Computed values

We ran DFT-r2SCAN on neutral interstitial magnesium (Mg_{i}) in h-BN-type magnesium oxide (Mg-rich limit, 32-atom supercell) (remark: doubtful: it includes the strain energy of another functional's geometry) and found that its formation energy is 6.26 eV.
We ran MACE-MPA-0 (machine-learned potential) on a neutral indium-on-aluminum antisite defect (In_{Al}) in magnesium indium aluminum oxide Mg2InAl3O8 [R-3m, No. 166] (28-atom supercell, referenced to the pure elements) and found that its formation energy is 4.49 eV.
We ran MACE-MPA-0+D3(BJ) (machine-learned potential) on a neutral vacancy on the selenium sublattice (V_{Se}) (site 3 of 7) in Al8Se7S [Cm, No. 8] (32-atom supercell, referenced to the pure elements) and found that its formation energy is 3.20 eV.
We ran DFT-r2SCAN on neutral interstitial thorium (Th_{i}) in Th2SbN2 [I4/mmm, No. 139] ((001) biaxial strain ε = -2%, 25-atom cell, relative to the pure elements) and found that its formation energy is 5.28 eV.
We ran DFT-PBEsol on a neutral Li interstitial in Li [Fm-3m] (36-atom cell, from the pure elements) and found that its formation energy is 0.73 eV.
When a neutral vacancy on the bromine sublattice (V_{Br}) in beryllium bromide (BeBr2) [Ibam, No. 72] (Be-rich limit, 30-atom supercell) is calculated with DFT-r2SCAN (remark: doubtful: it includes the strain energy of another functional's geometry), the formation energy is 1.85 eV.
When a neutral copper-on-ruthenium antisite defect (Cu_{Ru}) in Ru-Cu-Al compound RuCuAl4 [R-3m, No. 166] (24-atom supercell, referenced to the pure elements) is calculated with DFT-PBEsol (remark: doubtful: it includes the strain energy of another functional's geometry), the formation energy is 0.36 eV.
When a neutral vacancy on the tantalum sublattice (V_{Ta}) in TaWCN [Pmm2, No. 25] (32-atom supercell, referenced to the pure elements) is calculated with rSCAN (remark: doubtful: it includes the strain energy of another functional's geometry), the formation energy is 5.95 eV.
When a neutral magnesium-on-aluminum antisite defect (Mg_{Al}) in MgAl2SiO6 [P-3m1, No. 164] (40-atom supercell, referenced to the pure elements) is calculated with PBE+D3(BJ), the formation energy is 2.84 eV.
When a neutral germanium-on-silicon antisite defect (Ge_{Si}) in Ge7Si [Amm2, No. 38] (Si-rich limit, 32-atom supercell) is calculated with SevenNet-0 (machine-learned potential), the formation energy is 0.07 eV.
We ran DFT-r2SCAN on a neutral vacancy on the silicon sublattice (V_{Si}) (site 6 of 9) in tin silicide SnSi9 [Cm, No. 8] (Si-rich limit, 30-atom supercell) and found that its formation energy is 3.72 eV.
We ran SevenNet-0+D3(BJ) (machine-learned potential) on a neutral arsenic-on-antimony antisite defect (As_{Sb}) in Al2AsSb [R3m, No. 160] (28-atom supercell, referenced to the pure elements) and found that its formation energy is -0.75 eV.
When a neutral Mo vacancy (site 1 of 2) in TiMo3S8 [P-6m2] (36-atom cell, from the pure elements) is calculated with PET-MAD-S 1.6 (machine-learned potential) (remark: doubtful: it includes the strain energy of another functional's geometry), the formation energy is 6.36 eV.
When a neutral indium-on-scandium antisite defect (In_{Sc}) (site 1 of 2) in scandium indium aluminum oxide Sc2InAlO6 [R3, No. 146] (40-atom supercell, referenced to the pure elements) is calculated with DFT-PBEsol, the formation energy is 4.99 eV.
We ran DFT-PBEsol on a neutral niobium-on-tantalum antisite defect (Nb_{Ta}) (site 1 of 2) in tantalum niobium tungsten carbide Ta2NbWC4 [P3m1, No. 156] (32-atom supercell, referenced to the pure elements) and found that its formation energy is 0.04 eV.
We ran DFT-PBE on a neutral vacancy on the titanium sublattice (V_{Ti}) in CsCl-type TiRu (Ti-rich limit, 32-atom supercell) and found that its formation energy is 3.86 eV.
We ran DFT-PBEsol on a neutral Sn-on-Pb antisite (next to 4 S and 2 Se) in Pb2Sn4S3Se3 [Pm] (24-atom cell, from the pure elements) and found that its formation energy is 0.16 eV.
When a neutral tungsten-on-tantalum antisite defect (W_{Ta}) in TaWS3Se [P3m1, No. 156] (24-atom supercell, referenced to the pure elements) is calculated with PBE+D3(BJ), the formation energy is 0.65 eV.
We ran DFT-PBEsol on neutral interstitial gold (Au_{i}) in gold indium oxide AuInO2 [R-3m, No. 166] (28-atom supercell, referenced to the pure elements) and found that its formation energy is 2.40 eV.
We ran DFT-PBEsol on neutral interstitial nitrogen (N_{i}) in GaAlNP [Pmm2, No. 25] (32-atom supercell, referenced to the pure elements) and found that its formation energy is 0.60 eV.
When a neutral vacancy on the oxygen sublattice (V_{O}) (site 3 of 6) in potassium tantalum niobium oxide K3TaNb2O9 [P4mm, No. 99] (30-atom supercell, referenced to the pure elements) is calculated with DFT-PBEsol (remark: doubtful: it includes the strain energy of another functional's geometry), the formation energy is 5.94 eV.
When a neutral molybdenum-on-hafnium antisite defect (Mo_{Hf}) (6-fold site) in hafnium molybdenum nitride HfMoN2 [P3, No. 143] (36-atom supercell, referenced to the pure elements) is calculated with DFT-r2SCAN (remark: doubtful), the formation energy is 3.73 eV.
We ran DFT-r2SCAN on a neutral vacancy on the hafnium sublattice (V_{Hf}) in hafnium trialuminide (HfAl3) [C2/m, No. 12] (Al-rich limit, 32-atom supercell) and found that its formation energy is 0.61 eV.
We ran AM05 on a neutral silicon-on-germanium antisite defect (Si_{Ge}) (4-fold site) in SnGe4SiN8 [C2/m, No. 12] (28-atom supercell, referenced to the pure elements) (remark: doubtful: it includes the strain energy of another functional's geometry) and found that its formation energy is -1.61 eV.
When a neutral phosphorus-on-arsenic antisite defect (P_{As}) (site 2 of 3) in In2Al3P2As3 [R3m, No. 160] (30-atom supercell, referenced to the pure elements) is calculated with PET-MAD-S 1.6+D3(BJ) (machine-learned potential), the formation energy is -0.09 eV.
We ran DFT-PBE on a neutral vacancy on the scandium sublattice (V_{Sc}) (site 2 of 3) in yttrium scandium aluminum nitride YSc3AlN5 [R3m, No. 160] (30-atom supercell, referenced to the pure elements) and found that its formation energy is 8.95 eV.
When a neutral platinum-on-nickel antisite defect (Pt_{Ni}) (4-fold site) in platinum palladium nickel silicide Pt3Pd2Ni3Si4 [Pm, No. 6] (24-atom supercell, referenced to the pure elements) is calculated with DFT-PBE, the formation energy is -0.08 eV.
When a neutral carbon interstitial defect (C_{i}) in α-zirconium monosilicide (Zr-rich limit, 32-atom supercell) is calculated with PET-OMat-S (machine-learned potential), the formation energy is 1.75 eV.
When a neutral Ga vacancy (next to 1 Ga and 3 S) in InGaSSe [P3m1] (32-atom cell, from the pure elements) is calculated with PBE+D3(BJ) (remark: doubtful), the formation energy is 3.04 eV.
When a neutral vacancy on the cadmium sublattice (V_{Cd}) (next to 4 Se) in BeCd3S2Se2 [P3m1, No. 156] (32-atom supercell, referenced to the pure elements) is calculated with DFT-PBEsol (remark: doubtful), the formation energy is 2.82 eV.
We ran PET-OMat-S (machine-learned potential) on a neutral vacancy on the aluminum sublattice (V_{Al}) in zirconium aluminum carbide Zr5Al2C3 [R-3m, No. 166] (30-atom supercell, referenced to the pure elements) and found that its formation energy is 2.18 eV.
We ran DFT (LDA) on a neutral Hf vacancy (site 2 of 2) in Hf2ZrCN2 [Imm2] (under -1% of biaxial strain in the (001) plane (on the ordered crystal's own axes), 30-atom cell, from the pure elements) and found that its formation energy is 4.96 eV.